Computed values

According to r²SCAN+rVV10, Si2H6 adsorbed on the clean Si-Co-Si-terminated CoSi2(111) surface (coverage 0.91 per nm², intact) (remark: at best metastable, as a reacted form is lower in r2SCAN+rVV10) has a shortest nonbonded distance from adsorbate Si to surface Si of 3.84 Å, a largest change in Si-Si bond length on adsorption of 0.007 Å and a largest change in Si-H bond length on adsorption of 0.002 Å.